With SevenNet-l3i5 (machine-learned potential), we obtain for Hf3TiRu2Pt2Sb4 (C2) a heat of formation of -0.79 eV per atom.

Calculations on Ta4W5 (P-3m1) with TM (remark: doubtful: it includes the strain energy of another functional's geometry) yield a heat of formation of -0.10 eV per atom.

Calculations on Mg2PdH4 (I4/mmm) with r²SCAN yield a heat of formation of -0.25 eV per atom.

With r²SCAN, we obtain for Mg2AuRh (P4/mmm) a heat of formation of -0.58 eV per atom.

Calculations on AuAg2In (I-4m2) with PET-OMat-S (machine-learned potential) yield a heat of formation of -0.11 eV per atom.

Calculations on HfReSe2Te2 (P-6m2) with r2SCAN+rVV10 yield a heat of formation of -0.37 eV per atom.

Calculations on ScAlPAs (Cc) with GGA-PBEsol yield a heat of formation of -0.64 eV per atom.

Calculations on IrCo7 (Fm-3m) with r²SCAN yield a heat of formation of -0.01 eV per atom.

With vdW-DF3-opt2, we obtain for Hf2Zn3Ga (Pmm2) (remark: doubtful: it includes the strain energy of another functional's geometry) a heat of formation of -0.33 eV per atom.

With MACE-MPA-0 (machine-learned potential), we obtain for Ti2Ge (P4/nmm) a heat of formation of -0.61 eV per atom.

Experiment gives SnS2 (P-3m1) a formation enthalpy of -154 kJ/mol (298 K). With r²SCAN, we obtain for SnS2 (I4/mcm) a heat of formation of -0.21 eV per atom.

Calculations on Y4Ti4Sn3Ge (I4mm) with HSE (remark: doubtful) yield a heat of formation of -0.71 eV per atom.

Calculations on HfPtCu2 (P4/mmm) with BEEF-vdW yield a heat of formation of -0.32 eV per atom.

With vdW-DF3-opt2, we obtain for Nb2W3C2N3 (P3m1) a heat of formation of -0.65 eV per atom.

With r²SCAN, we obtain for Li3TaS3Te (R3m) a heat of formation of -1.22 eV per atom.

With TPSS, we obtain for NaSr2AgCl6 (R3) (remark: doubtful: it includes the strain energy of another functional's geometry) a heat of formation of -1.95 eV per atom.

Calculations on Ni3AuSn2 (P6/mmm) with GGA-PBEsol yield a heat of formation of -0.14 eV per atom.

With optB88-vdW, we obtain for AgPtCuAl (Pmmm) a heat of formation of -0.35 eV per atom.

Calculations on Cd2Sn2P3Sb (C2) with r²SCAN yield a heat of formation of -0.13 eV per atom.

With PET-OMat-S (machine-learned potential), we obtain for NaZnSb (P6_3mc) a heat of formation of -0.30 eV per atom.

Calculations on TiRhCuSn (F-43m) with optB88-vdW yield a heat of formation of -0.40 eV per atom.

With MS-B86bl, we obtain for VPd (Pmma) (remark: doubtful: it includes the strain energy of another functional's geometry) a heat of formation of -0.24 eV per atom.

Calculations on InGa2P3 (Imm2) with r²SCAN yield a heat of formation of -0.46 eV per atom.

With optB88-vdW, we obtain for PtCd (P4/nmm) a heat of formation of -0.19 eV per atom.

Calculations on CaNiSn (P4/nmm) with PET-OMat-S (machine-learned potential) yield a heat of formation of -0.47 eV per atom.

Calculations on Ir2PdGa3 (P4/mmm) with vdW-DF3-opt2 (remark: doubtful: it includes the strain energy of another functional's geometry) yield a heat of formation of -0.44 eV per atom.

With LDA+SOC, we obtain for Sr2PdPtH8 (C2/m) (remark: doubtful: it includes the strain energy of another functional's geometry) a heat of formation of -0.57 eV per atom.

With SCAN, we obtain for Sc2AgSi2 (P4/mbm) a heat of formation of -0.68 eV per atom.

With HSE, we obtain for ReCrB2 (Amm2) a heat of formation of -0.11 eV per atom.

With PET-OMat-S (machine-learned potential), we obtain for YZn2Al (Amm2) a heat of formation of -0.40 eV per atom.

Calculations on BaCaCuAg (Amm2) with r²SCAN yield a heat of formation of -0.12 eV per atom.

With SevenNet-0 (machine-learned potential), we obtain for Sc2RuIr (P4/mmm) a heat of formation of -0.86 eV per atom.